Computed values

bare monoclinic HfO2(-111), C atom (bonded to 3 H and C; one of 2 alike) of intact adsorbed iPrOH, coverage 0.76 per nm² by r²SCAN on r²SCAN+rVV10 geometries => ground-state q_Bader(C) -0.01 e, QTAIM charge of C in the presence of the core hole, including the hole's charge -1.10 e, ΔN_Bader of the adsorbate (core-hole state minus ground state, overestimates charge transfer) 0.10, spread of initial-state C 1s binding-energy shifts over like sites (maximum minus minimum) 0.13 eV